Calculated properties

| Crystal | Space group | System | Method | Remark | Result |
|---|---|---|---|---|---|
| MgHg2CdTe4 | I-42m | Cd vacancy | hybrid DFT (HSE06) | further charges may be stable | (2+/0) charge transition level above the VBM 0.19 eV; (2+/0) charge transition level below the CBM 0.92 eV; (0/2-) charge transition level above the VBM 0.57 eV; (0/2-) charge transition level below the CBM 0.55 eV |
| triclinic Mg₂V₂O₇ (magnesium pyrovanadate) | P1̄ | Al atom occupying a Mg lattice site, crystallographic site 2i, (x, y, z) = (0.01, 0.29, 0.08) | r2SCAN with HSE06 band edges | further charges may be stable | unpaired-spin count for q = +1 0.00; unpaired-spin count for q = 0 1 |
| SnGeSe2 | Pmc21 | (110) surface, ending in Se over Se and SnGe, from the bulk band edges | hybrid DFT (HSE06) | - | EA 4.17 eV |
| alpha-Al2O3 | R-3c | Hf on Al's site next to Si on Al's site | DFT (r2SCAN) | - | binding energy Eb (Hf_Al• + Si_Al• → (Hf_Al-Si_Al)••, isolated defects minus complex) -0.37 eV; binding energy Eb (Hf_Al• + Si_Al′ → (Hf_Al-Si_Al)×, isolated defects minus complex) 2.87 eV; binding energy Eb (Hf_Al′ + Si_Al′ → (Hf_Al-Si_Al)′′, isolated defects minus complex) 2.26 eV |